First-principles data

CdHg3S2Te2 (R3m) was studied in MACE-MPA-0+D3(BJ) (machine-learned potential) (remark: without LO-TO splitting), where its highest Γ-point phonon frequency equals 254 cm-1.
Within PBEsol, a neutral O vacancy (site 1 of 4) in SrGa2B2O7 (Cmcm) (48-atom cell, from the pure elements) is found to have an E_f of 5.4 eV.
A freestanding sheet of ordered W0.5Mo0.5SeTe (C2/m) (2 layers thick) was studied in HSE06+D3, where its IP equals 4.6 eV.
The (001) surface of VP4 (C2/c) (8.1 Å film) was studied in PBEsol, where its workfunction equals 5.1 eV.
Within r2SCAN, a (11-20)-oriented ordered Na0.5Li0.5BeAs surface (P-3m1) (d_slab = 9.5 Å) is found to have an IP of 4.6 eV.
The point defect Cr_Mn in Co3Fe3Mn (Fmm2) (25% Cr doping) was studied in PBEsol (remark: doubtful), where its a-axis lattice constant equals 2.772 Å, its length of lattice vector b equals 3.969 Å, its unit-cell edge length c equals 27.68 Å, its mean dopant-site bond length (CN = 8) equals 2.428 Å and its relative change in volume per atom equals 0.398 %.
a (11-20)-oriented Ba4N2HBr surface (R-3m) (d_slab = 4.0 Å) was studied in HSE06, where its surface energy equals 0.2 J/m2.
Within PBEsol, the point defect Mn_Ge× in a sheet of Mn2GeI6 (36-atom supercell, elemental reference states) (remark: not the ground state) is found to have an E_f of 0.0 eV.